DFT results

Compound, Space group, Functional, Result
orthorhombic Al2W3O12, Pbcn, r²SCAN, effective isotropic shear modulus μ 42.1 GPa; orientation-averaged Young's modulus 100 GPa; Poisson coefficient ν in the isotropic approximation 0.191; second-order elastic constant C11 87.3 GPa; second-order elastic constant C12 16.4 GPa; second-order elastic constant C13 12.2 GPa
hexagonal Ti5Si3, -, revPBE, magnetic moment per atom 0.00 μ_B/atom